Simulation summary

cesium tetrafluoroaluminate (P4/mmm) | HSE06 | calculated band gap 9.41 eV
LiPt2AlO6 (C2/m) | r2SCAN+rVV10 | E_form -1.52 eV/atom
BaTiS3 (Cmc21) | r2SCAN | magnetic moment 0.00 μB per atom
RbLuTe2 (P-3m1) | r2SCAN+rVV10 | crystal density 5.98 g/cm3 | energy relative to competing phases 20 meV per atom | atomisation energy per atom 4.15 eV/atom